Within MACE-MPA-0 (machine-learned potential), rhombohedral Ba$_2$PdSe (R$\bar{3}$m, No. 166) is found to have an E$_{form}$ of -1.19 eV per atom.
Within r2SCAN, CuGaSTe (I212121) (on the lattice of CuAlSTe) is found to have a mean nearest-neighbour (NN) spacing of 2.392 Å and a mean distance between the gallium site and the 4 closest atoms of 2.470 Å.
Ti2MoAl5 (I4/mmm) was studied in PBEsol, where its lowest optical phonon frequency at Γ (imaginary shown as negative) equals 149.2 cm^-1.
trigonal SrLaPt$_2$P$_2$ (P$\bar{3}$m1, No. 164) was studied in HSE06, where its theoretical energy band gap equals 0.00 eV.
hexagonal Tl$_2$Ag$_2$SeTe (P$\bar{6}$m2, No. 187) was studied in AM05, where its E$_{form}$ equals -0.15 eV per atom.
Within HSE06, tetragonal Ba$_2$Ag$_2$SeTeF$_2$ (P4mm, No. 99) ((100) in-plane biaxial strain of +3%) is found to have a volume per atom of 24.9 A^3/atom.
Within PET-OMat-S (machine-learned potential), orthorhombic ZrPtGeSi (Pmn2$_1$, No. 31) is found to have a bulk modulus of 108 GPa.
Within PET-MAD-S 1.6 (machine-learned potential), trigonal GaAl$_3$As$_3$Sb (P3m1, No. 156) (remark: without LO-TO splitting) is found to have a highest Γ-point phonon frequency of 374 cm^-1.
trigonal Hf$_2$N$_2$S (P$\bar{3}$m1, No. 164) (uniaxial [0001] strain of +1.5%) was studied in PBEsol on HSE06 bands+SOC, where its electron mobility averaged over all directions at room temperature equals 144.8 cm²/Vs, its electron mobility μ$_e$ in the loading direction at room temperature equals 94.56 cm²/Vs, its average electron mobility perpendicular to the stress at room temperature equals 170.0 cm²/Vs, its isotropically averaged hole mobility (T = 300 K) equals 151.3 cm²/Vs, its 300 K mobility of holes in the loading direction equals 193.6 cm²/Vs and its 300 K mobility of holes averaged over directions perpendicular to the stress equals 130.2 cm²/Vs.
GaGeSb2 (R-3m) was studied in HSE06, where its elastic constant C$_{13}$ equals 50.78 GPa, its elastic constant C$_{33}$ equals 93.99 GPa, its elastic constant C$_{44}$ equals 42.91 GPa, its Voigt-Reuss-Hill Poisson ratio ν$_{VRH}$ equals 0.300, its polycrystalline longitudinal sound velocity equals 3.978 km/s and its S-wave velocity of the polycrystalline material equals 2.124 km/s.
Within LDA, tetragonal W$_2$SiP (P4mm, No. 99) is found to have an E$_{form}$ of -0.37 eV per atom.
Within PET-OMat-S (machine-learned potential), rhombohedral In$_4$GaAsSb$_4$ (R3m, No. 160) is found to have an elastic constant C$_{44}$ of 16.31 GPa, a Voigt-Reuss-Hill Poisson ratio ν$_{VRH}$ of 0.291, a hardness (Vickers, empirical estimate) of 2.848 GPa, a polycrystalline longitudinal sound velocity of 3.461 km/s, a S-wave velocity of the polycrystalline material of 1.878 km/s and a Debye temperature Θ$_D$ from the average sound velocity of 192.8 K.
cubic MgSiF$_6$ (Fm$\bar{3}$m, No. 225) was studied in SevenNet-0 (machine-learned potential) (remark: without LO-TO splitting), where its highest Γ-point phonon frequency equals 714 cm^-1.
tetragonal MgK$_2$ZnH$_4$F$_2$ (I4/mmm, No. 139) was studied in r2SCAN, where its volume per atom equals 12.5 A^3/atom.
tetragonal Al$_3$GaP$_2$N$_2$ (I4/mmm, No. 139) was studied in GAM, where its DOS within ~0.4 eV of E$_F$ equals 0.262 states/eV per atom.
Within HSE06, hexagonal YSH (P6$_3$/mmc, No. 194) ((11$\bar{2}$0) in-plane biaxial strain of -2%) (remark: without LO-TO splitting) is found to have a highest Γ-point phonon frequency of 1271 cm^-1.
VWSb4 (Cm) was studied in r2SCAN (remark: without LO-TO splitting), where its highest Γ-point phonon frequency equals 271 cm^-1.
Within r²SCAN+rVV10, rhombohedral GeBi$_2$Se$_4$ (R$\bar{3}$m, No. 166) (at a pressure of 0.5 GPa) is found to have a (V − V$_0$)/V$_0$ of -1.280 %.
rhombohedral Be$_6$ZnS$_2$Se$_5$ (R3m, No. 160) was studied in PET-OMAD-S (machine-learned potential), where its lowest optical phonon frequency at Γ (imaginary shown as negative) equals 43.68 cm^-1.
Within PBEsol, orthorhombic HfTaW (Imma, No. 74) is found to have a bulk resistivity at room temperature of 24.3 uOhm cm.
tetragonal Rb$_2$AgNbO$_4$ (I$\bar{4}$2m, No. 121) was studied in r2SCAN, where its volume per atom equals 20.6 A^3/atom.
tetragonal Ba$_3$W$_2$N$_6$ (I4/mmm, No. 139) was studied in OFR2 (remark: doubtful: it includes the strain energy of another functional's geometry), where its E$_{form}$ equals -1.02 eV per atom.
tetragonal Y$_2$SiTe (I4$_1$/amd, No. 141) was studied in r2SCAN, where its calculated density equals 5.027 g/cc, its mean nearest-neighbour (NN) spacing equals 2.899 Å, its lattice parameter a equals 6.029 Å, its unit-cell parameter c equals 12.12 Å and its mean distance between the tellurium site and the 6 closest atoms equals 3.080 Å.
Zr2MoCN (C2) was studied in HSE12s, where its volume per atom equals 13.3 A^3/atom.